Simulation summary

formula, space group, system, method, remark, result, experiment
HgZn3Se2Te2, Pm, -, r2SCAN, -, electron band mass 0.08 m0, -
sodalite-type Ca₄Al₆O₁₂S, I4̄3m, -, PW91, doubtful: it includes the strain energy of another functional's geometry, heat of formation -3.02 eV/atom, -
Mg2AsO5, Pnnm, -, PBEsol, -, unit-cell edge length a 8.228 Å; b 8.389 Å; unit-cell edge length c 6.139 Å; density 3.190 g/cm³; mean distance to the closest neighbouring atom 1.808 Å; shortest As nearest-neighbour distance 1.712 Å, -
CoPtNi2, P2/m, -, EAM (force field), without LO-TO splitting, maximum zone-center phonon frequency (no LO-TO splitting) 289 cm-1, -
Sr2GeMnO6, P-3m1, -, BLYP, not the ground state, highest spin moment of any atom 2.642 μ_B, -
La₂Bi, I4/mmm, +2.25% (001) biaxial strain, PBEsol, -, out-of-plane strain ε_⊥ for the (001) orientation -1.441 %, -
h-BN, P6₃/mmc, -0.8% axial strain in the [11̄00] direction, r2SCAN, doubtful: the cell may not be fully relaxed, calculated band gap 4.15 eV, "unstrained BN (h-BN, P63/mmc): band gap = 5.97 eV (approximate)"
Ga₅Al₂SbAs₆, R3m, -, RPBE, doubtful: the gap is so narrow that the bands may be crossed or inverted, calculated E_g^dir 0.037 eV, -
ordered W₀.₅Mo₀.₅S₀.₅Se₁.₅, Cm, -2.4% (100) biaxial strain, HSE06, -, calculated E_g^dir 1.567 eV, -
CuYOS, R3m, -, optB88-vdW, -, calculated band gap 1.07 eV, -
Li2MgSi2O6, R-3, at 6 GPa, HSE06@PBE, -, calculated band gap 8.23 eV, -
CeRu₂Si₂, I4/mmm, -2% (100) biaxial strain, PBEsol, -, magnetic moment 0.00 Bohr magnetons per atom, -
TiGeO₄, F4̄3m, -, r2SCAN, -, volume per atom 22.7 Å3/atom, -
Cd₂BiCl, P6̄m2, -, PBE, -, density 5.813 g/cm³; mean distance to the closest neighbouring atom 2.925 Å; unit-cell edge length a 5.066 Å; unit-cell edge length c 6.031 Å; mean distance between the bismuth site and the 4 closest atoms 2.948 Å, -
Zn2STe, P-4m2, -2% biaxial strain in the (001) plane, PBEsol, -, calculated E_g^dir 0.823 eV, -
ordered Li₂ZrSi₀.₅Ge₀.₅O₅, P4̄m2, -, PBEsol, -, density 3.893 g/cm³; mean distance to the closest neighbouring atom 1.833 Å; unit-cell edge length a 6.847 Å; unit-cell edge length c 4.285 Å; mean distance between the Zr site and its first-shell neighbors 1.917 Å, -
Gd3Co3C, Fd-3m, -, PBE+U, -, heat of formation -0.07 eV/atom, -
TaCrN₂, P3m1, antiferromagnetic order between adjacent (0001) planes, PBEsol, -, calculated band gap 0.00 eV, -
Re2N3F3, C2, "+1.5% uniaxial strain along [001], other dimensions held", rev-vdW-DF2, doubtful, electronic density of states near the Fermi level (within about 0.2 eV) 0.119 states/eV per atom, -
Pt₃Ni₃Ge₂Si, Pm, -, r2SCAN, doubtful: it includes the strain energy of another functional's geometry, heat of formation -0.42 eV/atom, -
AlB3N4, P3m1, "+2% biaxial strain in the (11-20) plane, other dimensions held", PBE, -, calculated E_g^dir 4.568 eV, -
SrCaCu2Sb2, P-3m1, -, PET-OMat-S (machine-learned potential), -, K_0 49 GPa, -
CaPbTi₂O₆, P4/mmm, at 4 gigapascals, PBEsol, -, unit-cell edge length a 3.854 Å; unit-cell edge length c 7.716 Å; density 6.361 g/cm³; mean distance to the closest neighbouring atom 2.074 Å; shortest Ti nearest-neighbour distance 1.892 Å; first-shell Ti bond distance (max.) 1.967 Å, -
BaPbSn₂O₆, P4/mmm, -0.5% axial strain in the [001] direction, r2SCAN, -, average transverse strain 0.122 %, -
Mg2PbSbBr3, P4/mmm, -, PBE, -, volume per atom 31.3 Å3/atom, -
α-WP₂, -, -, LDA, -, electronic density of states near the Fermi level (within about 0.2 eV) 0.261 states/eV per atom, -
Pt3Zn3SnSb, Pmm2, -, PET-MAD-S 1.6 (machine-learned potential), doubtful: it relaxed to a cell whose proportions differ from the given one's by over 8%, volume per atom 17.2 Å3/atom, -
Sb2WO6, Aea2, -, PBEsol, -, unit-cell edge length a 5.314 Å; b 16.88 Å; unit-cell edge length c 5.420 Å; density 7.149 g/cm³; mean distance to the closest neighbouring atom 1.938 Å, "Sb2WO6 (tungstibite, P21212): density = 6.9 g/cm³ (single crystal)"
ordered KCl₀.₅Br₀.₅, P4/mmm, -, MACE-MPA-0 (machine-learned potential), -, volume per atom 30.4 Å3/atom, -
Te₃MoO₁₂, P4/mmm, -, PBEsol, doubtful: the gap is so narrow that the bands may be crossed or inverted, calculated band gap 0.02 eV, -
AsSbSTe₂, -, two-dimensional crystal, PBE+SOC, doubtful, valence band maximum below the vacuum level 5.55 eV, -
Ni₂GaSb, Pmn2₁, +3.6% (001) biaxial strain, PBE, -, volume per atom 15.8 Å3/atom, -